r2SCAN+rVV10 predicts that the etch step (*NH)SiF3 + HF(g) + H2O(g) → *NH2 + H2O(g) + SiF4(g) (HF breaking the last Si-N back bond, with H2O as the proton's relay) on α-cristobalite SiO2(101) with 4.9 single silanols per nm² (1.63 nm² cell) has a ZPE correction to E$_{a}$ (adsorbed state → TS) of -0.05 eV, a zero-point correction to the barrier measured from the separated reactants of 0.14 eV, a zero-point vibrational energy (ZPVE) correction to the coadsorption energy of the two unreacted molecules of 0.19 eV and a vibrational zero-point energy of the separated products relative to that of the separated reactants of 0.09 eV.